compound	symmetry	case	method	remark	result
CdHgO2	Pmmn	-	mBEEF	-	density of states within about 0.4 eV of the Fermi energy 0.287 states/eV per atom
MnCuZn6	P4/mmm, tetragonal	-	r2SCAN	-	density of states within about 0.4 eV of the Fermi energy 0.287 states/eV per atom; spin polarisation in the vicinity of the Fermi level -31.91 %; max. atomic spin moment ms 3.694 μ_B
Ba2CuO3	Immm	Ce substituting for Ba, 1 in 10	SG4	-	density of states within about 0.4 eV of the Fermi energy 0.412 states/eV per atom
SrZn2Al6	P4/mmm, tetragonal	neutral Zn vacancy defect, 36-atom supercell	HSE03	-	density of states within about 0.4 eV of the Fermi energy 0.376 states/eV per atom
SrAg6Zn6	C2/m	neutral Zn vacancy (site 1 of 3), 26-atom cell	HISS	-	density of states within about 0.4 eV of the Fermi energy 0.287 states/eV per atom
ZrZn3	P63/mmc	Nb substituting for Zr, 1 in 6	r2SCAN+SOC	-	density of states within about 0.4 eV of the Fermi energy 0.371 states/eV per atom
L21 NbCo2Al	-	Ge at the Al position, site fraction 1/8	optB88-vdW	-	density of states within about 0.4 eV of the Fermi energy 0.552 states/eV per atom; total spin magnetic moment of the cell 17.08 μ_B; max. atomic spin moment ms 1.053 μ_B
ScNbSi	I4/mmm	neutral Nb vacancy, 30-atom cell	PBEsol	-	density of states within about 0.4 eV of the Fermi energy 0.861 states/eV per atom
anti-CdI2-type dititanium oxide	-	-	r2SCAN+D3(BJ)	-	density of states within about 0.4 eV of the Fermi energy 0.347 states/eV per atom
Ag12CuIn3	P4/mmm, tetragonal	-	HSE06	doubtful	density of states within about 0.4 eV of the Fermi energy 0.268 states/eV per atom
SrYGa	P4/nmm, tetragonal	neutral antisite Y on the Ga sublattice, 24-atom supercell	HSE06	-	density of states within about 0.4 eV of the Fermi energy 0.526 states/eV per atom
Sr5Ag2In	Fmmm, orthorhombic	La at the Sr position (9-fold site), site fraction 1/20	HSE06	-	density of states within about 0.4 eV of the Fermi energy 0.673 states/eV per atom
RuNi3Si8	Fmmm, orthorhombic	Ga at the Si position, site fraction 1/16	optB88-vdW	-	density of states within about 0.4 eV of the Fermi energy 0.267 states/eV per atom
AuSn3Sb2	I4/mmm, tetragonal	-	rMS-RPBEl	-	density of states within about 0.4 eV of the Fermi energy 0.458 states/eV per atom
BaFeRhAs2	I-4m2, tetragonal	neutral antisite Rh on the As sublattice, 25-atom supercell	MS-B86bl	doubtful: the cells may be in different spin or electronic states, so their differences needn't come from the stated change	density of states within about 0.4 eV of the Fermi energy 0.684 states/eV per atom; total spin magnetic moment of the cell 10.92 μ_B
Sc4Pd2AgIn	R-3m	neutral H interstitial, 32-atom cell	vdW-DF2	-	density of states within about 0.4 eV of the Fermi energy 0.887 states/eV per atom